1. Pb2TeSeO6 (Pm, no. 6), -1% [010] uniaxial strain: DFT-PBEsol longest O–X distance (X = first-shell neighbor) 1.899 angstrom, mean transverse strain ε_trans 0.273 %
2. TaNbO5 (Pm, no. 6), +1.5% [001] uniaxial strain: DFT-PBE longest O–X distance (X = first-shell neighbor) 2.193 angstrom, mean transverse strain ε_trans -0.644 %
3. CoNi3O4 (P2/m), -1.5% uniaxial strain along [100]: DFT-PBEsol longest O–X distance (X = first-shell neighbor) 2.073 angstrom, mean transverse strain ε_trans 0.579 %
4. SrPbZr2O6 (Pmm2), +1% uniaxial strain along [010]: DFT-PBEsol longest O–X distance (X = first-shell neighbor) 2.214 angstrom, mean transverse strain ε_trans -0.271 %
5. TiVO4 (Cmmm, no. 65), (100) biaxial strain, ε = -0.75%: DFT-PBE longest O–X distance (X = first-shell neighbor) 2.002 angstrom, lattice strain perpendicular to the (100) planes 0.256 %
6. TaNbO4 (P21/c), -1.5% biaxial strain in the (010) plane: DFT (r2SCAN) longest O–X distance (X = first-shell neighbor) 2.090 angstrom, lattice strain perpendicular to the (010) planes 1.742 %
7. TiRu3O8 (P2/m, no. 10), (001) biaxial strain, ε = -2%: DFT-PBEsol longest O–X distance (X = first-shell neighbor) 1.981 angstrom, lattice strain perpendicular to the (001) planes 2.998 %
8. ScLuTa2O8 (P2), +3% uniaxial strain along [001]: DFT-PBE longest O–X distance (X = first-shell neighbor) 2.284 angstrom, mean transverse strain ε_trans -0.898 %
9. Ta2O5 (Pmm2, no. 25), +1.6% [010] uniaxial strain: DFT-PBE longest O–X distance (X = first-shell neighbor) 2.150 angstrom, mean transverse strain ε_trans -0.239 %
10. GeSi2O6 (C222, no. 21), (001) biaxial strain, ε = -1%: DFT (LDA) longest O–X distance (X = first-shell neighbor) 1.718 angstrom, lattice strain perpendicular to the (001) planes 1.240 %
11. NaHSeO4 (P2_1/c, no. 14), -1.2% [001] uniaxial strain: DFT (r2SCAN) longest O–X distance (X = first-shell neighbor) 1.647 angstrom, mean transverse strain ε_trans 0.323 %
12. ordered Sn0.25Ge0.75O2 (Immm, no. 71), -1.2% [010] uniaxial strain: DFT-PBEsol longest O–X distance (X = first-shell neighbor) 2.027 angstrom, mean transverse strain ε_trans 0.172 %
13. karrooite (MgTi2O5), (001) biaxial strain, ε = +1.5%: DFT-PBE longest O–X distance (X = first-shell neighbor) 2.091 angstrom, lattice strain perpendicular to the (001) planes -1.096 %
14. TiWO5 (Amm2), -2.4% biaxial strain in the (001) plane: DFT-PBEsol longest O–X distance (X = first-shell neighbor) 2.064 angstrom, lattice strain perpendicular to the (001) planes 2.085 %
15. MgZnO2 (Pmc21): DFT-PBEsol longest O–X distance (X = first-shell neighbor) 1.984 angstrom
16. TaNO (C2/m, no. 12), -1.6% [100] uniaxial strain: DFT-PBEsol longest O–X distance (X = first-shell neighbor) 1.983 angstrom, mean transverse strain ε_trans 0.496 %
17. VTiNbO6 (Cm, no. 8), (001) biaxial strain, ε = +1.5%: DFT-PBE longest O–X distance (X = first-shell neighbor) 2.190 angstrom, lattice strain perpendicular to the (001) planes -1.784 %
18. BaSrTi2O6 (Amm2, no. 38): DFT-PBEsol longest O–X distance (X = first-shell neighbor) 2.073 angstrom
19. GaVO4 (Pmc2_1, no. 26), (001) biaxial strain, ε = -3%: DFT-PBE longest O–X distance (X = first-shell neighbor) 1.963 angstrom, lattice strain perpendicular to the (001) planes 3.067 %
20. ordered Zr0.25Ti0.75O2 (Cm, no. 8), (100) biaxial strain, ε = +2.4%: DFT-PBE longest O–X distance (X = first-shell neighbor) 2.272 angstrom, lattice strain perpendicular to the (100) planes -2.360 %
21. Pb3ZrTi2O9 (Pm, no. 6), (010) biaxial strain, ε = +1.6%: DFT-PBE longest O–X distance (X = first-shell neighbor) 2.150 angstrom, lattice strain perpendicular to the (010) planes -1.174 %
22. Zr3N2O3 (Cmc2_1, no. 36), (100) biaxial strain, ε = -2%: DFT-PBEsol longest O–X distance (X = first-shell neighbor) 2.314 angstrom, lattice strain perpendicular to the (100) planes 1.939 %
23. ordered Hf0.25Zr0.75O2 (Pmmm, no. 47), at a pressure of 3 GPa: DFT-PBE longest O–X distance (X = first-shell neighbor) 2.201 angstrom, (V − V_0)/V_0 -1.202 %
24. CaFeOS (Cmc2_1, no. 36): DFT-PBE longest O–X distance (X = first-shell neighbor) 1.880 angstrom